When the reaction Ca-O + HF → Ca-F + H-O of one molecule with one Ca-O bond in CaMgSi2O6 in the amorphous state (at one 2.43 Å bond picked as typical, with the attacked Ca bonded to 7 O, and the leaving O to 1 Si and 3 Ca at angles of 105°, 110° and 117° to the bond, before the molecule comes) is calculated with r2SCAN+rVV10 (remark: a learned potential made the glass), the Bader charge of the attacked Ca is 1.64 e and the Bader charge of the leaving O is -1.60 e.